Simulation summary

Ru2ZrSc (space group P4/mmm, tetragonal) / r²SCAN / bulk modulus B_0: 173 GPa
Ni9ZrMg2 (space group R-3m, rhombohedral) / r2SCAN + SOC / magnetocrystalline anisotropy energy per unit volume: -0.34 MJ/m³ / magnetic anisotropy energy (MAE): -0.035 meV per magnetic atom / spin magnetisation: 0.20 T
BeRbAs (space group C2/m, monoclinic) / r2SCAN+rVV10 / volume per atom: 26.0 Å3/atom
Ga2Pt2La (space group I4/mmm, tetragonal) / r²SCAN / shortest Pt–Ga bond length: 2.52 angstrom / shortest La–Ga bond length: 3.34 angstrom
ZrYBa2O6 (space group Fm-3m, cubic) / r²SCAN / Bader volume averaged over Ba sites: 24.2 Å3 / Bader volume averaged over Y sites: 11.8 Å3 / Bader volume averaged over Zr sites: 9.8 Å3 / Bader volume averaged over O sites: 15.1 Å3
YTaIr2Al (space group I-4m2) / r²SCAN / Y 4d partial density of states at the Fermi level per eV per Y atom: 1.17 / Ta 5d partial density of states at the Fermi level per eV per Ta atom: 1.42 / Ir 5d partial density of states at the Fermi level per eV per Ir atom: 0.55 / Al 3p partial density of states at the Fermi level per eV per Al atom: 0.72
Zn2Sr2As3 (space group C2/m, monoclinic) / r²SCAN / Bader volume averaged over Sr sites: 19.3 Å3 / Bader volume averaged over Zn sites: 15.9 Å3 / Bader volume averaged over As sites: 32.5 Å3
Nd4MgIr (space group F-43m) / r²SCAN / shortest Nd–Ir bond length: 2.91 angstrom / nearest-neighbour Mg–Mg distance: 3.14 angstrom / shortest Nd–Mg bond length: 3.44 angstrom
NpLa2LiS6 (space group P21/c, monoclinic) / HSE / calculated E_g^dir: 1.84 eV
Y2Ni5C3 (space group P4/mbm) / r²SCAN / average partial charge on yttrium by Bader partitioning: 1.80 e / average partial charge on nickel by Bader partitioning: -0.14 e / average partial charge on carbon by Bader partitioning: -0.97 e
PbNaCs2P2 (space group Ibam, orthorhombic) / r2SCAN+rVV10 / shortest Pb–P bond length: 2.82 angstrom / shortest Na–P bond length: 2.96 angstrom / shortest Cs–P bond length: 3.69 angstrom
CrF3·3H2O (space group R3m, rhombohedral) / r2SCAN+U+rVV10 / hole effective mass m_h* in the (001) plane: 15 mₑ / m_h* (∥ c): 22 mₑ
K2GaNpCl6 (space group R3) / r2SCAN+U / average partial charge on potassium by Bader partitioning: 0.88 e / average partial charge on gallium by Bader partitioning: 0.77 e / average partial charge on neptunium by Bader partitioning: 2.10 e / average partial charge on chlorine by Bader partitioning: -0.77 e
C10H8Br2CdCl2N2 (space group P21/c, monoclinic) / r2SCAN+rVV10 / elastic stiffness C44: 9.5 GPa / elastic stiffness C55: 6.1 GPa / elastic stiffness C66: 3.8 GPa / elastic stiffness C15: -0.4 GPa / elastic stiffness C25: 4.8 GPa / elastic stiffness C35: 3.0 GPa
Y3Mg4Pd4 (space group Immm) / r²SCAN / real permittivity ε′ at 633 nm: -12 / imaginary part of the dielectric function at 633 nm: 12
Ga2TlNaCl8 (space group R-3, rhombohedral) / r2SCAN+rVV10 / thallium 6s occupation number per atom: 2.0 / Tl 6s-band center vs. VBM (occupied states): -2.35 eV / thallium 6p occupation number per atom: 0.6 / gallium 4s occupation number per atom: 0.8 / Ga 4s-band center vs. VBM (occupied states): -7.40 eV / gallium 4p occupation number per atom: 1.5
PuZnRbTe3 (space group Cmcm, orthorhombic) / r2SCAN+rVV10 / calculated E_gap: 0.44 eV
Hf5Ge2Sb2 (space group Cmce, orthorhombic) / r²SCAN / N(E_F) including spin-orbit coupling: 0.35 per eV per atom
ZnAg5Li6 (space group C2/m, monoclinic) / r²SCAN / width of the energy range where the principal components of Re ε differ in sign: 0.00 eV / average interband ε₂ between 800 and 2500 nm: 31
MgCa2Si2O7 (space group P21/c, monoclinic) / r²SCAN / conduction-band effective mass: 0.48 mₑ
Cr4WTa (space group F-43m, cubic) / r²SCAN / bulk modulus B_0: 276 GPa
GaInCa (space group C2/m, monoclinic) / r²SCAN / DOS(E_F): 0.37 per eV per atom
CuMg2WO6 (space group P21/c) / r2SCAN+U / volume per atom: 10.6 Å3/atom
hexagonal Mn3Ge / r²SCAN / absorptive part of the interband relative permittivity at 0.5 eV: 57 / absorptive part of the interband relative permittivity at 0.75 eV: 45 / absorptive part of the interband relative permittivity at 1 eV: 38 / absorptive part of the interband relative permittivity at 1.25 eV: 28 / absorptive part of the interband relative permittivity at 1.5 eV: 25 / absorptive part of the interband relative permittivity at 2 eV: 18
Ni9Nb2Sc (space group P4/mmm, tetragonal) / r²SCAN (remark: metallic, and in good metals electrons carry most of the heat) / bulk modulus divided by modulus of rigidity: 3.19 / speed of sound (longitudinal): 5.75 km s⁻¹ / v_t: 2.71 km s⁻¹ / Debye-averaged speed of sound: 3.04 km s⁻¹ / Debye characteristic temperature: 394 K / κ_L,min: 1.2 W m⁻¹ K⁻¹
Pd6Mg2BP (space group P-1, triclinic) / r²SCAN / E_form: -0.53 eV atom⁻¹
Ga3PtTi2 (space group P63/mmc, hexagonal) / r²SCAN / max. atomic-sphere spin moment m_s: 0.97 μB / min E(other magnetic orders) − min E(altermagnetic orders): -22 meV per magnetic atom
Cs2I4O11 (space group P21/c) / r2SCAN shifted to the HSE06 gap / RI (long-wavelength limit): 1.92 / optical permittivity ε_opt: 3.67 / n(589 nm): 1.97 / Δn (long-wavelength limit): 0.043 / birefringence Δn at 589 nm: 0.049 / ν_d: 24
ZnZr3N (space group Cmcm, orthorhombic) / r²SCAN / CIELAB lightness: 77 / CIELAB a*: 1 / colour coordinate b*: 8 / C*: 8
C9H10BF3N3P (space group P21, monoclinic) / r2SCAN + SOC / SOC-induced valence-band spin splitting: 0.00 meV / spin-splitting energy ΔE (CB): 0.00 meV
Cu2PdMg4 (space group R-3m, rhombohedral) / r²SCAN / Pd 4d partial density of states at the Fermi level per eV per Pd atom: 0.12 / Cu 3d partial density of states at the Fermi level per eV per Cu atom: 0.047
PdRuSc2C (space group P4/mmm, tetragonal) / r²SCAN / maximum ρλ over the transport axes: 16.1 ×10⁻¹⁶ Ω m²